aqueous [Cu(C2H6O2)(H2O)5]²⁺ (octahedral, doublet, ligand bound by 1 alcohol OH, protonated at alcohol O and coordinated alcohol O; ligand, in any protonation state: ethylene glycol) was studied in B3LYP-D4/C-PCM with 12 explicit outer waters (remark: a species often fell apart among outer waters), where its mean bond length from Cu to the ligand's alcohol OH equals 2.383 Å, its mean bond length ⟨Cu–Ow⟩ equals 2.109 Å, its number of solute–outer water hydrogen bonds with the solute as donor equals 10 and its total number of HBs accepted from the outer solvating waters equals 4. Within transition-state theory on HSE06-D3(BJ)//r2SCAN+rVV10, the reaction N-H* + MoCl5 → N-MoCl4* + HCl at a full inhibitor layer of benzenethiol (bound by PhSH + NH2* → C6H5S* + NH3; 3.4 per nm²) on amorphous Si3N4, surface groups: 4.3 NH2/nm² + 4.3 NH/nm² (1.16 nm² slab cell, gas phase at 10 Pa) (remark: not checked against measurements; its edge-sharing tetrahedra may be unusually reactive; one patch of a glass that a learned potential made; the slab has a lower form; with estimated vibrations) is found to have a base-10 logarithm of the unimolecular rate constant from the adsorbed state in s⁻¹ at 400 °C of -8.3. Within PBE0-D3(BJ), the gas-phase reaction Cr(dmamp)3 → Cr(dmamp)2 + dmamp (dmamp: 1-dimethylamino-2-methyl-2-propoxo) is found to have a Cr-O bond distance to the departing ligand in the reactant complex of 1.925 Å, a Cr-N bond distance to the departing ligand in the reactant complex of 2.277 Å, a total Wiberg-Mayer bond order to the leaving ligand of 0.76, a Q_Bader(L), L = leaving ligand, reactant geometry of -0.64 e and a De (frozen fragment geometries) of 496 kJ/mol. Within r2SCAN+rVV10, the etch step *HfCl3 + *O + HF(g) + H2O(g) → *HfCl3-F + *O-H + H2O(g) (HF splitting its H-F bond over HfCl3 and O, with H2O as the proton's relay) on chlorinated monoclinic HfO2(-111) holding 2.3 terminal Cl atoms and 6.9 bridging Cl atoms per nm² (1.31 nm² slab cell) (remark: includes the strain of a crowded layer; the saddle covers only a later part of the step) is found to have a r(Hf-F) at the TS, bond formed of 2.00 Å, a O-H distance at the transition state (a bond that the reaction forms, shorter of two) of 0.98 Å, a O-H distance at the transition state (a bond that the reaction forms, longer of two) of 1.19 Å, a r(F-H) at the TS, bond broken of 1.73 Å, a r(O-H) at the TS, bond broken of 1.28 Å and a lower bound on the imaginary frequency of the first-order saddle point of 507 cm-1.